First-principles data

AsCd2P3Sn2 (No. 5), indium incorporated on the cadmium sublattice, 1 out of 8 / r2SCAN meta-GGA / lattice parameter a: 13.16 angstrom / unit-cell parameter b: 5.988 angstrom / cell length c: 6.011 angstrom / mean distance between the dopant and its 4 nearest neighbours: 2.606 angstrom / volume change per atom: 1.052 %